Within HSE06, ordered Ba0.5Sr0.25Ca0.25 [No. 8] is found to have a near-Fermi-level density of states (DOS, window half-width ≈ 0.4 eV) of 1.252 states/eV per atom.
Within GAM, WGe2 [No. 139] is found to have a near-Fermi-level density of states (DOS, window half-width ≈ 0.4 eV) of 0.250 states/eV per atom.
Within OFR2, Cr5MoGe2 [No. 115] is found to have a near-Fermi-level density of states (DOS, window half-width ≈ 0.4 eV) of 0.751 states/eV per atom.
Within r2SCAN, Hf8Co4CuRh3 [No. 139] (remark: doubtful: the cells may be in different spin or electronic states, so their differences needn't come from the stated change) is found to have a near-Fermi-level density of states (DOS, window half-width ≈ 0.4 eV) of 0.615 states/eV per atom.
W substituting for Ta (site 4 of 5) in Ta7Mo [Pmmm] (1 in 28) was studied in HISS, where its near-Fermi-level density of states (DOS, window half-width ≈ 0.4 eV) equals 0.840 states/eV per atom.
A neutral Al_Ti center in Ti6Ir7Al16 [No. 225] (calculated in a cell of 29 atoms) was studied in HSE06, where its near-Fermi-level density of states (DOS, window half-width ≈ 0.4 eV) equals 0.369 states/eV per atom.
Within optB88-vdW, Li substituting for Ag in Ag4In [I4/m] (6.25% Li) (remark: doubtful) is found to have a near-Fermi-level density of states (DOS, window half-width ≈ 0.4 eV) of 0.264 states/eV per atom.
Within AM05, a neutral Ag_Pt center in PtAgCu3 [No. 107] (calculated in a cell of 25 atoms) (remark: doubtful) is found to have a near-Fermi-level density of states (DOS, window half-width ≈ 0.4 eV) of 0.367 states/eV per atom.